- CuAl(001)/RbLaS2(0001) interface, lattice match 2: r2SCAN+rVV10 (remark: this method failed a lab check: work of separation) work of interfacial separation 0.259 J/m²
- Au(110)/BaSiF6(11-20) interface: r2SCAN+rVV10 (remark: this method failed a lab check: work of separation) work of interfacial separation 0.377 J/m²
- Cu3Au(110)/Ta(110) interface, lattice match 2: r2SCAN+rVV10 work of interfacial separation 4.00 J/m², shortest distance across the interface 2.60 angstrom, contact potential difference -0.298 eV
- ZnAl2O4(110)/Si3Ge(112) [diamond structure (110)] interface: r2SCAN+rVV10 work of interfacial separation 1.70 J/m², shortest distance across the interface 1.73 angstrom, interface dipole potential -0.490 eV
- Ir(111)/VIr3(111) interface: r2SCAN+rVV10 work of interfacial separation 6.04 J/m², shortest distance across the interface 2.65 angstrom, contact potential difference 0.159 eV
- Bi(0001)/SnO2(100) stack: r2SCAN+rVV10 (remark: this method failed a lab check: a work of adhesion's change between two substrates) work of separation (WoS) 0.520 J/m², work of adhesion (lesser of the work of separation and twice the metal surface energy) 0.517 J/m², Young's contact angle 48.4 deg
- Sc4C3(110)/Xe(110) interface: r2SCAN+rVV10 work of interfacial separation 0.207 J/m², shortest distance across the interface 3.25 angstrom, interface dipole potential 1.26 eV
- SrTiO3(100)/CaO(100) interface: r2SCAN+rVV10 work of interfacial separation 1.04 J/m², shortest distance across the interface 1.96 angstrom, interface dipole potential 2.17 eV
- Sb(0001)/PtAl(111) interface: r2SCAN+rVV10 work of interfacial separation 1.81 J/m², shortest distance across the interface 2.61 angstrom
- P6/mmm YCo5(0001) on Fm-3m AcH2(111): r2SCAN+rVV10 work of interfacial separation 2.49 J/m², shortest distance across the interface 1.68 angstrom, contact potential difference 2.30 eV
- TiN(100)/FeSi(110) interface, lattice match 3: r2SCAN+rVV10 (remark: this method failed a lab check: work of separation) work of interfacial separation 1.86 J/m²
- LaBO3(101)/KCl(100) interface: r2SCAN+rVV10 work of interfacial separation 0.495 J/m², shortest distance across the interface 2.58 angstrom, interface dipole potential 0.486 eV
- MoP(10-10)/BPO4(100) interface, lattice match 2: r2SCAN+rVV10 (remark: this method failed a lab check: work of separation) work of interfacial separation 0.185 J/m²
- Pnma SnSe(100) on F-43m GaAs(111)B: r2SCAN+rVV10 work of interfacial separation 0.705 J/m², shortest distance across the interface 2.35 angstrom, interface dipole potential -0.534 eV
- Al(100)/TiAlN2(110) [rock salt (100)] interface, lattice match 3: r2SCAN+rVV10 work of interfacial separation 1.28 J/m², shortest distance across the interface 2.07 angstrom, contact potential difference 1.90 eV
- P63mc ZnO(11-20) on P4/nmm SnO(001): r2SCAN+rVV10 work of interfacial separation 0.759 J/m², shortest distance across the interface 2.74 angstrom, interface dipole potential 1.16 eV
- CuZn(110)/MoN(10−10) stack: r2SCAN+rVV10 work of separation (WoS) 1.82 J/m², work of adhesion (lesser of the work of separation and twice the metal surface energy) 1.82 J/m², Young's contact angle 82.7 deg, equilibrium interfacial distance d_0 1.74 angstrom
- P42/mnm SnO2(101) on Cmc21 Si2N2O(010), fit 4: r2SCAN+rVV10 work of interfacial separation 3.16 J/m², shortest distance across the interface 1.66 angstrom, interface dipole potential -0.320 eV
- Cu2ZnSiS4(010)/AgCu2PS4(010) interface: r2SCAN+rVV10 work of interfacial separation 0.771 J/m², shortest distance across the interface 2.29 angstrom, interface dipole potential -0.203 eV
- Pd7Se4(110)/α-W(110) interface: r2SCAN+rVV10 work of interfacial separation 3.74 J/m², shortest distance across the interface 2.51 angstrom, contact potential difference 0.232 eV
- Nb5Te4(110)/TiSe(10-10) interface: r2SCAN+rVV10 work of interfacial separation 0.429 J/m², shortest distance across the interface 2.78 angstrom, contact potential difference 0.0406 eV
- Fm-3m Cu(111) on Cc Cu2SnS3(010): r2SCAN+rVV10 (remark: this method failed a lab check: work of separation) work of interfacial separation 1.72 J/m²
- R-3m Bi3Se4(0001) on I-42d AgGaTe2(101): r2SCAN+rVV10 (remark: this method failed a lab check: work of separation) work of interfacial separation 0.226 J/m²
- SrMg(111)/Ti2AlN(0001) interface: r2SCAN+rVV10 work of interfacial separation 2.38 J/m², shortest distance across the interface 2.91 angstrom, contact potential difference -1.89 eV
- Fm-3m Ag(110) on P-4m2 AlInP2(100) [zincblende (110)]: r2SCAN+rVV10 (remark: this method failed a lab check: work of separation) work of interfacial separation 1.41 J/m²
- ScAl3(110)/SrBiO3(010) interface: r2SCAN+rVV10 (remark: this method failed a lab check: work of separation) work of interfacial separation 3.87 J/m²
- Im-3m Ta(110) on P3121 Se(10-10): r2SCAN+rVV10 (remark: this method failed a lab check: work of separation) work of interfacial separation 4.50 J/m²
- CaPtO3(110)/Y3TaO7(100) interface, lattice match 2: r2SCAN+rVV10 work of interfacial separation 2.31 J/m², shortest distance across the interface 1.91 angstrom, interface dipole potential 1.74 eV
- V(110)/LaYO3(100) interface: r2SCAN+rVV10 (remark: this method failed a lab check: work of separation) work of interfacial separation 2.36 J/m²
- YPt3(110)/CaB2O4(001) interface: r2SCAN+rVV10 (remark: this method failed a lab check: work of separation) work of interfacial separation 0.995 J/m²
- FePd(101)/IrO2(101) interface: r2SCAN+rVV10 work of interfacial separation 3.21 J/m², shortest distance across the interface 1.86 angstrom, contact potential difference -0.631 eV
- tetragonal YSi2(103)/Po(100) interface: r2SCAN+rVV10 work of interfacial separation 0.803 J/m², shortest distance across the interface 2.62 angstrom, contact potential difference -0.279 eV